First-principles data

Formula  Space group  System  Functional  Remark  Result
cerussite (PbCO3)  -  O self-interstitial (O_i), defect formation energy minimized over growth conditions  r²SCAN with HSE06 band edges  -  defect formation energy ΔHD,q (q = +2, EF = EV) 1.05 eV; defect formation energy ΔHD,q (q = +1, EF = EV) 1.94 eV; defect formation energy ΔHD,q (q = 0, EF = EV) 2.84 eV; defect formation energy ΔHD,q (q = -1, EF = EV) 4.69 eV; defect formation energy ΔHD,q (q = -2, EF = EV) 6.26 eV
Cd2ICl3  C2/m  -  r²SCAN+rVV10  -  monolayer thickness excluding van der Waals radii 4.08 Å; bulk interlayer spacing 6.32 Å; shortest distance between atoms in adjacent layers 3.81 Å
4H-SiC  P63mc  interstitial F next to interstitial F  HSE06  shallow levels aren't counted  most negative stable charge state -2 e
Rb2WS4(0 0 1) slab  Pnma  top layer Rb, then 2 S  r²SCAN+rVV10  -  isotropic part of the surface stress tensor (positive for tension) 0.1 N/m
alpha-Al2O3  R-3c  vacancy–F defect pair (V_Al–F_O)  PBE0  the host may rearrange around F_O–v_Al(+1)  (+1/0) charge transition level above the VBM 1.47 eV
ZnBe3Se4  P-43m  (110) surface, ending in Se over 2 Be and, on the other side, ending in ZnBeSe2 over Se  r2SCAN  -  mean E_surf 0.49 J m-2; energy of the lowest unoccupied surface state below the CBM 0.37 eV; isotropic part of the mean tensile surface stress 0.5 N/m
Mg3HgTe4  P-43m  (100) surface, ending in half a plane of Mg over 2 Te  r²SCAN+rVV10  -  outward shift δz of outer Mg atoms with respect to mid-slab -2.82 Å
CaIr2P2  P3221  substitutional Si impurity at the P site (Si_P)  r²SCAN with HSE06 band edges  -  acceptor ionization energy (0/−1) 0.01 eV; (0/−1) charge transition level below the CBM 0.72 eV
CaNi(CO3)2(01-12) slab  R-3  top layer C, then O, from the bulk band edges  HSE06  -  VBM depth below vacuum 8.3 eV
Ca6In2O(1 1 0) slab  Fm-3m  top layer 2 Ca, then 2 Ca  r2SCAN  -  work function 2.8 eV
Cu2FeSiS4  Pmn21  (110) surface, ending in FeS over CuS  r2SCAN  -  surface energy γ 0.4 J m-2
YPuBr5  P21/m  -  r²SCAN+rVV10  -  closest Y–Br contact distance 2.84 Å; closest Pu–Br contact distance 2.99 Å